When Ce2Fe3CoP4 in C222 is calculated with DFT-PBEsol, the elastic-constant Debye temperature T_D is 454.7 K. When NiAs-type scandium monotelluride in P63/mmc, #194 is calculated with DFT-PBEsol, the elastic-constant Debye temperature T_D is 282.6 K. We ran WC on intermetallic Sr2AuAl in R3m, #160 and found that its elastic-constant Debye temperature T_D is 131.9 K. When cesium yttrium thallium telluride (CsY2TlTe4) in P-6m2, #187 is calculated with DFT (LDA), the elastic-constant Debye temperature T_D is 186.2 K. We ran DFT (r2SCAN) on SrGa2P2 in P63/mmc and found that its elastic-constant Debye temperature T_D is 399.6 K. We ran hybrid DFT (HSE06) on intermetallic ScCdGa in P-6m2, #187 and found that its elastic-constant Debye temperature T_D is 339.4 K. When TiSi2C3 in Pmm2, #25 is calculated with DFT-PBEsol, the elastic-constant Debye temperature T_D is 746.9 K. We ran hybrid DFT (HSE06) on Sc4Sb3S in Cmmm and found that its elastic-constant Debye temperature T_D is 351.4 K. When Al2NP in Pmn21, #31 is calculated with PET-MAD-S 1.6 (machine-learned potential), the elastic-constant Debye temperature T_D is 656.9 K. When nickel indium germanide (NiInGe) in F-43m, #216 is calculated with optPBE-vdW, the elastic-constant Debye temperature T_D is 238.3 K. We ran DFT-PBEsol on TiSi3C4 in P3m1, #156 and found that its elastic-constant Debye temperature T_D is 770.2 K. When La2NiGa in P4/mmm is calculated with hybrid DFT (HSE06), the elastic-constant Debye temperature T_D is 185.0 K. When BaSr3S4 in P4/mmm is calculated with DFT-PBEsol, the elastic-constant Debye temperature T_D is 308.8 K. We ran DFT-PBEsol on intermetallic Zr5Al in Cmmm, #65 and found that its elastic-constant Debye temperature T_D is 285.5 K. When Cu2HgSnSe2Te2 in Fmm2, #42 is calculated with optB88-vdW, the elastic-constant Debye temperature T_D is 174.3 K. When gallium aluminum arsenide (GaAl5As6) in C222, #21 is calculated with PET-OMAD-S (machine-learned potential), the elastic-constant Debye temperature T_D is 355.2 K. We ran DFT-PBEsol on Tl2BaSn2Te4 in C2/m and found that its elastic-constant Debye temperature T_D is 142.5 K. When intermetallic TaAlIr3 in Cmcm, #63 is calculated with DFT-PBEsol, the elastic-constant Debye temperature T_D is 321.7 K. When beryllium cadmium zinc sulfide (BeCdZn2S4) in I-42m, #121 is calculated with DFT-PBEsol, the elastic-constant Debye temperature T_D is 359.4 K. We ran DFT (LDA) on ordered Mg0.5Cd0.5O in I-42d, #122 and found that its elastic-constant Debye temperature T_D is 340.9 K. When MoTiCN in P2/m, #10 is calculated with DFT-PBEsol, the elastic-constant Debye temperature T_D is 793.9 K. We ran SevenNet-l3i5 (machine-learned potential) on Cd3Zn2S4Te in Imm2, #44 and found that its elastic-constant Debye temperature T_D is 221.0 K. When InBSb2 in P-4m2, #115 is calculated with DFT-PBEsol, the elastic-constant Debye temperature T_D is 243.8 K. We ran EAM (force field) on intermetallic Fe3Ni5 in P2/m, #10 and found that its elastic-constant Debye temperature T_D is 396.4 K.